[r²SCAN+rVV10//rev-vdW-DF2] Si₂H₆* → SiH₃SiH₂* + H* step on the (111) facet of Rh precovered with 1.3 hfac per nm², 1.57 nm² cell, hfac: hexafluoroacetylacetonate (remark: the same calculation in rev-vdW-DF2 missed its lab check on clean surfaces' barriers; no saddle was found on the path; the slab's lower magnetic state isn't used; further bonds break past the saddle): maximum energy along the proposed path relative to the separately adsorbed products = 3.46 eV, barrier along the proposed path, relative to the gas-phase reactant = -0.24 eV
[rev-vdW-DF2] reaction Ru(Me-amd)* → Ru* + Me-amd* on Ru(10-15) precovered with 13.3 O per nm², 1.35 nm² cell, Me-amd: N,N'-dimethylacetamidinate (remark: this method missed its lab check on clean surfaces' barriers; the layer rearranges into a higher form than its reference, and a lower one may exist; the search may have missed a lower arrangement of the layer; no saddle, and the path may rise further; the top lies below the separated reactants or products): maximum energy along the proposed path relative to the separately adsorbed products = -0.05 eV
[RPBE//rev-vdW-DF2] reaction Ni(CH₂CHCH₂)* → Ni(CH₂CCH₂)* + H* on Ni-terminated δ-Ni₂Si(100) (axes b < a < c) precovered with 8.6 SiCl per nm², supercell area of 1.05 nm² (remark: an adsorbed state may be short-lived; the layer has a lower arrangement that the search missed; counts from the reactant's rearranged layer; the top may be too high, as its layer is in a higher form than the reactant's; a lower path may have been missed; no saddle, and the path may rise further): maximum energy along the proposed path relative to the separately adsorbed products = 2.75 eV